First-principles data

transition-state theory on optB88-vdW//r2SCAN+rVV10 gives the reaction Ru(dmbd)(CO)3 → Ru(CO)3* + dmbd* (Ru(dmbd)(CO)3 = tricarbonyl(2,3-dimethylbutadiene)ruthenium) at a full inhibitor layer of butanethiol (bound by BuSH → C4H9S* + ½ H2; 5.6 per nm²), less one molecule per cell, on TiN(100) (clean surface) (1.78 nm² slab cell, gas phase at 10 Pa) (remark: not checked against measurements; from a constrained structure, not a true saddle; its electronic state is in doubt; the final products' energy is unknown; the inhibitors move aside, over an unknown barrier; the reference layer relaxed to a lower form; with estimated vibrations) a log10 of the net rate per site in s⁻¹, ignoring competing reactions (150 °C) of -54.0, a log10 of the net rate per site in s⁻¹, ignoring competing reactions (250 °C) of -44.4 and a log10 of the net rate per site in s⁻¹, ignoring competing reactions (350 °C) of -37.8. B2GP-PLYP-D3(BJ)//ωB97X-D3(BJ) gives the gas-phase dissociation SiCl(NMe2)2 → Si(NMe2)2 + Cl (remark: not checked against measurements) a bond dissociation energy at 0 K of 2.89 eV.